First-principles data

* NdTe (100)/CuInTe2 (001) interface: r2SCAN+rVV10 (remark: this method failed a lab check: work of separation) ideal work of separation 1.01 J/m^2